Within r²SCAN, the technetium manganese germanide TcMn4Ge3 (#162) is found to have a V/N of 14.6 Å^3/atom.

Al4Sb3N (#215) was studied in r²SCAN, where its V/N equals 23.0 Å^3/atom.

Within r²SCAN, La4WSi5O18 (#1) (no spin) is found to have a ΔEf of -3.15 eV atom⁻¹.

Within r²SCAN, the (221) surface plane of dysprosium magnesium silicide Dy2MgSi2 (#127) is found to have a γ_surf of 1.48 J m-2.

GeNbTe6 (#12) was studied in r2SCAN+D4, where its E_exf equals 18.3 meV Å⁻² and its exfoliation energy per unit area without the van der Waals term equals 5.99 meV Å⁻².

Within r2SCAN+rVV10, the indium telluride In3Te2 (#129) is found to have a net spin moment of 0.00 μB per atom.

Within r2SCANh, Mg16Sn15O45(NO3) (#146) is found to have a ρ of 5.51 g/cm³ and an energy above the lowest-energy combination of other phases of 64 meV per atom.

Within the study of adsorption in HSE06 (starting from r2SCAN's structures), the (100) surface plane of titanium tin oxide TiSnO4 (#65) (slab: large) is found to have a HSE06 adsorption energy of CO of -0.58 eV.